{"compound": "GaAlSe₃ (gallium aluminum selenide)", "space_group": "Cm, #8", "method": "SevenNet-0+D3(BJ) (machine-learned potential)", "E_form [eV atom⁻¹]": -0.65}
{"compound": "ordered WS₁.₅Se₀.₅", "space_group": "Cm, #8", "system": "+2% equibiaxial strain in (100)", "method": "PBE+D3(BJ)", "strain-induced change in total energy [meV/atom]": 11.77, "mean in-plane stress σ_∥ (positive = tensile) [GPa]": 5.253}